With PBEsol, we obtain for W₂Ta (No. 139) a net magnetization of 0.00 μB/atom.
With r²SCAN, we obtain for BePt₂Fe (No. 123) a net magnetization of 0.91 μB/atom.
Calculations on Ti₂MnLaO₆ (No. 26) with r²SCAN yield a net magnetization of 0.40 μB/atom.
With HSE06, we obtain for CuLaOSe (No. 129) a net magnetization of 0.00 μB/atom.
With r²SCAN, we obtain for Cu₃Ti (No. 194) a net magnetization of 0.00 μB/atom.
With r²SCAN, we obtain for MgCaBa₃Si₂N₆ (No. 9) a net magnetization of 0.00 μB/atom.
Calculations on ZrMgSb₂ (No. 166) with r2SCAN+rVV10 yield a net magnetization of 0.00 μB/atom.
With r2SCANh, we obtain for Ir₁₅YLa₁₆O₄₈ (No. 2) a net magnetization of 0.00 μB/atom.